Calculated properties

the gas-phase ion-pair formation e⁻ + S(OH)(OtBu) → S(OtBu)⁺ (as loosely held pieces) + OH⁻ + e⁻ by CCSD(T)//ωB97X-D3(BJ) (remark: not checked against measurements) -> reaction threshold energy from thermochemistry at 0 K 9.32 eV
amorphous Ga-Zn oxide (Ga:Zn = 5:1), O atom (of a hydroxyl; neighbours Ga at 2.06 Å (which has 6 O), Zn at 2.07 Å (4 O), Ga at 2.25 Å (5 O); H at 0.971 Å; 0.97 Å from the defect) at interstitial H (charge +1; as a hydroxyl; nearest metals Ga at 2.3 Å, Zn at 2.3 Å, Ga at 2.6 Å, Ga at 2.7 Å and Ga at 2.8 Å) by HSE06 on r2SCAN geometries (remark: such values missed their lab check; a learned potential made the glass; includes a lasting rearrangement of the glass) -> ¹⁷O quadrupole coupling constant (C_Q) -6.27 MHz, η$_{Q}$ 0.51
bixbyite yttrium oxide, Al–Hf defect pair (Al$_{\mathrm{Y}}$–Hf$_{\mathrm{Y}}$), charge +1, C1 symmetry, local vibrational mode: the 2nd highest of 2 found about its light atoms, mostly of atoms other than the defect's Al by r2SCAN meta-GGA (remark: the structure may be metastable in r2SCAN) -> fraction of the mode's kinetic energy on one O atom 1.82 Å from the defect Al atom 0.49, fraction of the mode's kinetic energy on one O atom 1.81 Å from the defect Al atom 0.16, KE(defect Al)/KE(mode) 0.10, fraction of the mode's kinetic energy on one O atom 1.91 Å from the defect Al atom 0.10
GeS$_{2}$ in the amorphous state, reaction Ge-S + H2 → Ge-H + H-S of one molecule with one Ge-S bond, for one 2.25 Å Ge–S bond chosen for its low-energy transition state, attacked Ge coordinated by 4 S, leaving S by 2 Ge, Ge–S–Ge angle 104° by r2SCAN on r2SCAN+rVV10 geometries (remark: barely checked against measurements; a learned potential made the glass; other bonds change too; probably about 0.2 eV too low, to judge by coupled cluster on molecules; the highest of 2 saddles; includes a lasting rearrangement of the glass; a higher saddle may lie on the way) -> reaction barrier measured from the free molecule and the empty glass 0.75 eV
amorphous In-Ga oxide (In:Ga = 2:1), O atom (bonded to 3 In; 3.29 Å from the defect) at an O vacancy (charge 0; the missing O was bonded to 3 In; nearest metals In at 1.6 Å, In at 1.9 Å, In at 2.3 Å, In at 3.3 Å and In at 3.5 Å) by r2SCAN meta-GGA (remark: not checked against measurements; a learned potential made the glass; with the core hole its sign may differ) -> initial-state O 1s core-level binding energy shift relative to the O average in the defect-free film -0.80 eV, defect-induced initial-state shift in the O 1s binding energy of the same atom 0.04 eV
non-crystalline In–Ga–Zn oxide with [In]:[Ga]:[Zn] = 1:4:1, H atom (neighbours Ga at 1.59 Å (which has 3 O), Ga at 2.14 Å (2 O); nearest O at 2.64 and 2.88 Å) at an O vacancy holding one H (charge -1; as H on metal; the missing O was bonded to 3 Ga; nearest metals Ga at 1.5 Å, Ga at 2.1 Å, Ga at 2.4 Å, Ga at 3.7 Å and Ga at 3.8 Å) by r2SCAN meta-GGA (remark: such values missed their lab check, which had only other elements; a learned potential made the glass; metals trap two of the electrons, and in HSE06 such forms are almost never as stable as charge +1) -> nuclear quadrupole coupling constant C_Q of ²H 0.074 MHz, η$_{Q}$ 0.07
reaction Al(iPr-amd)(C2H5)2* → Al(C2H5)2* + iPr-amd* on Al/Cu-terminated θ-CuAl2(101), iPr-amd: N,N'-diisopropylacetamidinate by harmonic transition-state theory on optB88-vdW//rev-vdW-DF2 (remark: the same calculation in rev-vdW-DF2 missed its lab check on barriers) -> log10 of the forward rate constant in s⁻¹ at 200 °C 11.5, log10 of the forward rate constant in s⁻¹ at 300 °C 11.8, log10 of the forward rate constant in s⁻¹ at 400 °C 12.0, 300 °C reverse rate constant per site at unit coverages, log10(k/s⁻¹) 9.5, log10 of the reactive sticking probability at 300 °C 0.0
monoclinic hafnium oxide, Re incorporated on the Hf sublattice, charge +3, atom: Hf with 7 O at 2.03 to 2.29 Å, 4.0 Å from the defect by r2SCAN meta-GGA -> Hf Bader charge q (ground state) 2.67 e, Δq$_{Bader}$(Hf) relative to the pristine bulk 0.02 e
bixbyite indium oxide, Os incorporated on the In sublattice, charge +2, spin 3/2, on the In site with 6 O at a mean 2.18 Å, about S6 symmetry, nucleus: O with 4 In at 2.10 to 2.26 Å, 4.05 Å from the atom with the most spin, mean of 6 alike by r2SCAN on HSE06 geometries -> electric quadrupole interaction constant eQV_zz/h of O-17 -1.35 MHz, integrated spin magnetization in the atom's Voronoi volume 0.021 electrons
HF$_{2}$⁻-induced Si–O bond scission in Si(CH$_{3}$)(OH)$_{2}$–OSiH$_{3}$ (low-k OSG cluster model) in aqueous solution, 1 M etchant, no further explicit water, associative path by PBE0-D3(BJ)/SMD//B3LYP-D4 (remark: this method missed its lab check; with so few waters the separated reactants lie too high, so the etchant seems too reactive) -> ΔG of the reactant complex vs. separated reactants (25 °C) -6.6 kJ mol⁻¹, ΔG‡(TS1) vs. separated reactants (Si–F formation, 25 °C) 45.8 kJ mol⁻¹, Gibbs energy of the addition intermediate at 25 °C measured from the isolated reactants 34.7 kJ mol⁻¹, Gibbs free energy of TS2 (Si–O bond cleavage) relative to the separated reactants at 25 °C 42.5 kJ mol⁻¹, ΔG of the product complex vs. separated reactants (25 °C) -1.4 kJ mol⁻¹
gaseous Sc(OEt)3⁻, doublet, anion of: triethoxoscandium by ωB97X-D3(BJ) -> E$_{ZPE}$ 5.682 eV
the intermediate in the aqueous cleavage of the Si-C bond of Si(OH)3-CH2Si(OH)3 (a cluster model of SiC or SiCO) by F⁻, 3 further explicit waters, etchant at 1 mol/L, associative path; at this point: adduct by ωB97M-V/SMD//B3LYP-D4 -> Si-C Wiberg bond order (bond to the leaving group) 0.72, IAO-derived charge of the silicon center 1.82 e, intrinsic atomic orbital (IAO) charge of the departing carbon -1.18 e, Wiberg index of the Si–F bond just formed 0.42
gaseous c-C5H10, name: cyclopentane by binary-encounter-Bethe (BEB) theory on G0W0 levels//ωB97X-D3(BJ) (remark: not checked against measurements) -> electron kinetic energy at the ionisation cross-section peak (E$_{peak}$) 72 eV
non-crystalline In–Ga–Zn oxide with [In]:[Ga]:[Zn] = 5:1:3, In atom (bonded to 6 O; 3.95 Å from the defect) at an O vacancy with one H 2.5 Å away (charge -1; as H on metal; the missing O was bonded to 2 In, 1 Ga and 1 Zn; the metals nearest to the vacant site are In at 1.8 Å, In at 1.9 Å, In at 2.7 Å, In at 3.3 Å and Ga at 3.6 Å) by r2SCAN meta-GGA (remark: such values missed their lab check, which had only other elements; a learned potential made the glass; it may ionize in a larger cell; metals trap two of the electrons, and in HSE06 such forms are almost never as stable as charge +1) -> ¹¹⁵In quadrupolar coupling constant C_Q -232 MHz, η$_{Q}$ 0.38
amorphous Ga2O3, Ga atom (bonded to 4 O; 3.19 Å from the defect) at an O vacancy holding one H (charge +1; as H on metal; the missing O was bonded to 3 Ga; nearest metals Ga at 1.8 Å, Ga at 2.1 Å, Ga at 2.4 Å, Ga at 3.2 Å and Ga at 3.5 Å) by HSE06 on r2SCAN geometries (remark: such values missed their lab check; a learned potential made the glass) -> ⁷¹Ga quadrupole coupling C_Q (eQV_zz/h) 16.5 MHz
α-cristobalite SiO2(101) with 4.9 single silanols per nm², surface O atom (bonded to H and Si, and to Fe of the adsorbate; level with the adsorbate-free surface's top heavy atom) beside the adsorbed product of the step O-H* + Fe(iPr-amd)2 → O-Fe(iPr-amd)* + HiPr-amd (iPr-amd = N,N'-diisopropylacetamidinato), coverage 0.61 per nm² by r2SCAN ΔSCF on r2SCAN+rVV10 geometries (remark: its lab check passed, but had no case like this; the product may have lower forms; less sure, as electrons probably drifted into a level that the hole pulls down) -> O 1s BE (vs. E$_{vac}$ of the adsorbate-free surface, one-point calibration to experiment) 539.04 eV, ΔBE(O 1s) vs. the substrate peak 1.07 eV, final-state relaxation term in BE(O 1s) − BE(substrate O 1s) 0.13 eV
near-interface Si dangling bond with three Si back-bonds at HfO$_{2}$/Si(001), 0.7 Å into the Si from interface 2, the lower (001) face of Si against HfO2, total charge -1, reaction: Si-H + H in a bond of the channel → bare Si + H2 by HISS (remark: one path at one site in one model; only one step of a longer route, starting from an intermediate; the same calculation in HSE06 missed its lab check) -> energy of the initial state relative to the neutral dangling bond alone, H2 in the gas and an electron at the conduction edge of Si -1.03 eV, energy of the transition state relative to the neutral dangling bond alone, H2 in the gas and an electron at the conduction edge of Si 0.08 eV
SrTiO$_{3}$ in the amorphous state, reaction Ti-O + H2 → Ti-H + H-O of one molecule with one Ti-O bond, at one 1.84 Å bond picked for a low product, with the attacked Ti bonded to 5 O, and the leaving O to 1 Ti and 4 Sr at angles of 89°, 95°, 105° and 159° to the bond by transition-state theory on r2SCAN+rVV10 (remark: not checked against measurements; a learned potential made the glass; other bonds change too; the search is unsure in glasses with a metal; reducing the cations instead may be far more favourable; includes the molecule's move from another atom, where it may react more easily; the attacked bond doesn't fully break; no tunnelling or back reaction) -> common logarithm of the rate constant in s⁻¹ at T = 400 °C, given a molecule neighboring the bond 6.3, common logarithm of the rate constant in s⁻¹ at T = 900 °C, given a molecule neighboring the bond 8.9
reaction Zr(CH3O)(MeCp)* → Zr(CH3O)* + (MeCp)* on Al-terminated D023-ZrAl3(110) by harmonic transition-state theory on optB88-vdW//rev-vdW-DF2 (remark: the same calculation in rev-vdW-DF2 missed its lab check on barriers; DFT didn't follow the whole path; the saddle is mainly another motion than the bond's breaking) -> log10 of the forward rate constant in s⁻¹ at 200 °C -5.2, log10 of the forward rate constant in s⁻¹ at 300 °C -1.7, log10 of the forward rate constant in s⁻¹ at 400 °C 0.7, 300 °C reverse rate constant per site at unit coverages, log10(k/s⁻¹) 8.2
bare Co(0001) surface, surface Co atom (bonded to 9 Co, and to Al of the adsorbate; 0.2 Å above the adsorbate-free surface's top heavy atom; one of 2 alike) beside the adsorbed product of the step AlHMe2 → AlMe2* + H*, surface coverage 1.19 nm⁻² by r2SCAN ΔSCF on r2SCAN+rVV10 geometries (remark: its lab check passed, but had no case like this; its calibration, in a metal, may not carry over; the product may have lower forms; about the mean of a spin-split line) -> Co 2p3/2 core-level binding energy (CLBE, Fermi-level reference, aligned to one measured peak) 778.35 eV
bare monoclinic-phase ZrO$_{2}$ (-111) substrate, C atom (bonded to 2 O, and to O and Zr of the surface) of intact adsorbed CO2, surface coverage 0.75 nm⁻² by r2SCAN on r2SCAN+rVV10 geometries -> ground-state QTAIM charge of C 2.30 e
amorphous In-Ga-Zn oxide (In:Ga:Zn = 1:3:6), Zn atom (bonded to 5 O; 3.71 Å from the defect) at an O vacancy with one H 2.9 Å away (charge -1; as H on metal; the missing O was bonded to 1 Ga and 2 Zn; the metals nearest to the vacant site are Ga at 1.5 Å, Zn at 1.7 Å, Zn at 1.8 Å, Zn at 2.7 Å and Ga at 3.3 Å) by HSE06 on r2SCAN geometries (remark: such values missed their lab check; a learned potential made the glass; metals trap two of the electrons, and in HSE06 such forms are almost never as stable as charge +1) -> electric quadrupole interaction constant C_Q(⁶⁷Zn) -6.2 MHz
aluminum arsenide [No. 216], V_Al at the As core of the 30° Shockley partial dislocation, Burgers vector 1/6⟨112⟩, line along ⟨110⟩, glide plane (111), core structure: glide set, with its core atoms paired along the line, one defect per 16.1 Å of line by HSE06 on r2SCAN geometries (remark: the same calculation in r2SCAN missed its lab check in Si; includes the potential of a charged line, which depends on the cell) -> E$_{b}$ to the dislocation (E$_{b}$ > 0 attractive), E$_{F}$ − E$_{VBM}$ = 0.68 eV 1.48 eV, E$_{b}$ to the dislocation (E$_{b}$ > 0 attractive), E$_{F}$ − E$_{VBM}$ = 1.34 eV 1.30 eV
amorphous SiCN:H dielectric whose H atomic fraction is 21% (represented by Si$_{46}$N$_{32}$C$_{26}$H$_{28}$), reaction Si-N + H2 → Si-H + H-N of one molecule with one Si-N bond, for one 1.87 Å bond between the attacked Si (bound to 3 N, 1 C) and the leaving N (bound to 3 Si, at 108° and 133° to the bond), selected for a low-energy transition state by rev-vdW-DF2 on r2SCAN+rVV10 geometries (remark: barely checked against measurements; the glass is a bond-switching model; this glass's gap and easiest reactions may be those of defects; probably about 0.2 eV too low, to judge by coupled cluster on molecules) -> reaction barrier measured from the free molecule and the empty glass 1.36 eV, reaction barrier measured from the molecule's most stable state beside the bond 0.25 eV